Mo10Nb5Zr (I-42m, #121), close pair by PET-OMat-S (machine-learned potential) -> E_int of the pair (< 0 for attraction) -0.025 eV
Zn2Ag4YSr9 (P1, #1), close pair by optPBE-vdW (remark: doubtful: it includes the strain energy of another functional's geometry) -> E_int of the pair (< 0 for attraction) -0.285 eV
Ga4Al4ON7 (Cm), close pair by SCAN+rVV10 (remark: doubtful: it includes the strain energy of another functional's geometry) -> E_int of the pair (< 0 for attraction) 0.381 eV
GaCd4P7 (P1, #1), far pair by DFT-PBEsol -> E_int of the pair (< 0 for attraction) -0.341 eV
Nb2MoTa9C6 (P3m1, #156), far pair by DFT-r2SCAN (remark: doubtful: the reference from which the result counts may be unsound) -> E_int of the pair (< 0 for attraction) 0.030 eV
Bi2Nb9S16 (Cm, #8), middle pair by optB88-vdW (remark: doubtful: it includes the strain energy of another functional's geometry) -> E_int of the pair (< 0 for attraction) 0.089 eV
NiAl7Cu4O16 (Cmm2, #35), close pair by PET-OMat-S (machine-learned potential) (remark: doubtful: the cells may differ in a second way, such as a distortion that only some of them made, so their differences needn't come from the stated change) -> E_int of the pair (< 0 for attraction) 0.132 eV
Ni8CrIn7 (Cmmm), middle pair by DFT-PBEsol (remark: doubtful) -> E_int of the pair (< 0 for attraction) 0.042 eV
La3Pd3Ag3Al5Ga (Cm), close pair by PET-OMat-S (machine-learned potential) -> E_int of the pair (< 0 for attraction) 0.002 eV
Ga2Li10SeS7 (P-1, #2), middle pair by DFT-PBEsol -> E_int of the pair (< 0 for attraction) -0.007 eV
Mo5CrTa4C4N6 (Cm, #8), middle pair by DFT-HSE06 (remark: doubtful: it includes the strain energy of another functional's geometry) -> E_int of the pair (< 0 for attraction) -1.838 eV
Y25Sb5Se18Cl2 (P1, #1), middle pair by DFT-r2SCAN (remark: doubtful: the reference from which the result counts may be unsound) -> E_int of the pair (< 0 for attraction) -0.073 eV
Zn8CS7 (Cm, #8), close pair by r2SCAN+rVV10 (remark: doubtful: it includes the strain energy of another functional's geometry) -> E_int of the pair (< 0 for attraction) -0.175 eV
Ga13Si2Al5B5As25 (P1, #1), far pair by SevenNet-l3i5+D3(BJ) (machine-learned potential) -> E_int of the pair (< 0 for attraction) -0.012 eV
Y7LuAsP3Te4 (C2), middle pair by HSE12 (remark: doubtful: it includes the strain energy of another functional's geometry) -> E_int of the pair (< 0 for attraction) -0.004 eV
Pd9Te16N2 (P1, #1), middle pair by MACE-MPA-0 (machine-learned potential) -> E_int of the pair (< 0 for attraction) -0.441 eV
Ga8PGeAs5Sb (P1, #1), middle pair by r2SCAN+SOC (remark: doubtful: it includes the strain energy of another functional's geometry) -> E_int of the pair (< 0 for attraction) 0.066 eV
Pt4Ag2Se7S (P1), middle pair by DFT-HSE06 (remark: doubtful: it includes the strain energy of another functional's geometry) -> E_int of the pair (< 0 for attraction) 0.010 eV
Sn7BeMn4 (Cm, #8), close pair by MACE-MPA-0 (machine-learned potential) -> E_int of the pair (< 0 for attraction) 0.008 eV
Al7Mn8As (Cmmm, #65), middle pair by DFT-PBEsol (remark: doubtful) -> E_int of the pair (< 0 for attraction) 0.029 eV
Mg3Ti5BiO15 (P1), close pair by DFT-r2SCAN -> E_int of the pair (< 0 for attraction) -0.768 eV
Cd2Pb5LiTe8 (P1, #1), close pair by DFT-PBEsol (remark: doubtful) -> E_int of the pair (< 0 for attraction) 0.145 eV
GaPt10Ir2Mn3 (Pmm2, #25), far pair by DFT-HSE06 (remark: doubtful: it includes the strain energy of another functional's geometry) -> E_int of the pair (< 0 for attraction) 0.141 eV
Ag2Cd4Tl2S7Cl (Cm), close pair by MACE-MPA-0 (machine-learned potential) -> E_int of the pair (< 0 for attraction) -0.369 eV
Sn2Cd2Ag4Te7Se (Cm, #8), middle pair by DFT-r2SCAN -> E_int of the pair (< 0 for attraction) 0.000 eV
Ni17Nb (C2/m, #12), middle pair by DFT-r2SCAN (remark: doubtful: it includes the strain energy of another functional's geometry) -> E_int of the pair (< 0 for attraction) -0.387 eV
La3Zn8GaIn3 (P-1), middle pair by MACE-MPA-0 (machine-learned potential) -> E_int of the pair (< 0 for attraction) 0.000 eV
AgFe5Ge2 (P-4m2, #115), middle pair by optB86b-vdW (remark: doubtful: it includes the strain energy of another functional's geometry) -> E_int of the pair (< 0 for attraction) -0.341 eV
Sc7NaC6 (P1, #1), close pair by DFT-HSE06 (remark: doubtful: it includes the strain energy of another functional's geometry) -> E_int of the pair (< 0 for attraction) -0.047 eV
Rh6Sn6SbS5 (P-1), middle pair by CHGNet 0.3.0+D3(BJ) (machine-learned potential) -> E_int of the pair (< 0 for attraction) 0.020 eV
Ti7GdC8 (P4/mmm, #123), far pair by HSEsol (remark: doubtful: it includes the strain energy of another functional's geometry) -> E_int of the pair (< 0 for attraction) 0.034 eV
Ta4B7P (Pmm2), middle pair by PET-OMat-S (machine-learned potential) -> E_int of the pair (< 0 for attraction) -0.399 eV